When TiAgCu (I4mm) is calculated with HSE06, the ΔEf is 0.03 eV per atom.
We ran HSE06 on Ti2Ni2Ga (Cmmm) (remark: doubtful: it includes the strain energy of another functional's geometry) and found that its ΔEf is -0.42 eV per atom.
When hexagonal Pd₂Ge (P-62m) is calculated with BEEF-vdW, the ΔEf is -0.50 eV per atom.
When HfCu2Al (P63/mmc) is calculated with PBEsol, the ΔEf is -0.35 eV per atom.
When BaSnZnSb₂ (Cmc2₁) is calculated with optB88-vdW (remark: doubtful: it includes the strain energy of another functional's geometry), the ΔEf is -0.48 eV per atom.
When Sr2SeTe (R-3m) is calculated with PBEsol, the ΔEf is -1.89 eV per atom.
When Sn3Ge2Pb (I-4m2) is calculated with mBEEF, the ΔEf is 0.09 eV per atom.
When Rb₂VF₄ (I4/mmm) is calculated with PBEsol, the ΔEf is -2.64 eV per atom.
We ran PBEsol on Ga3AlSbAs3 (P3m1) and found that its ΔEf is -0.26 eV per atom.
When In4GeO8 (C2/m) is calculated with MACE-MPA-0 (machine-learned potential), the ΔEf is -1.66 eV per atom.
We ran PBEsol on Sn₅Pb₄Si₃ (P3m1) and found that its ΔEf is 0.29 eV per atom.
When Rh₂Ni₂AsP (P4mm) is calculated with PBEsol, the ΔEf is -0.59 eV per atom.
We ran AM05 on InGa₃P₂Sb₂ (P-4m2) and found that its ΔEf is -0.18 eV per atom.
When ZrTaW2Si2 (Fmm2) is calculated with PBEsol, the ΔEf is -0.41 eV per atom.
We ran MS2 on K₃La₃S₃TeSe₂ (Cm) (remark: doubtful: it includes the strain energy of another functional's geometry) and found that its ΔEf is -1.91 eV per atom.
We ran PBEsol on Mn₄Al₃Ge (P4/mmm) and found that its ΔEf is -0.17 eV per atom.
We ran LDA on Ge9Si (R3m) and found that its ΔEf is 0.01 eV per atom.
When LaTaGe (P4/nmm) is calculated with PBEsol, the ΔEf is -0.54 eV per atom.
When CdCu₆Si (P-6m2) is calculated with TM (remark: doubtful: it includes the strain energy of another functional's geometry), the ΔEf is -0.02 eV per atom.
We ran rMS-RPBEl on InAl5P4Bi2 (P3m1) and found that its ΔEf is -0.25 eV per atom.
We ran r²SCAN on Fr₂AsOF₅ (I4mm) and found that its ΔEf is -2.52 eV per atom.
We ran PET-MAD-S 1.6+D3(BJ) (machine-learned potential) on MgZn₂CdTeSSe₂ (Pm) and found that its ΔEf is -0.90 eV per atom.
We ran r²SCAN on NbPtCu (P-6m2) and found that its ΔEf is -0.43 eV per atom.
We ran PET-OMat-S (machine-learned potential) on Ge₅C (P2₁) and found that its ΔEf is 0.51 eV per atom.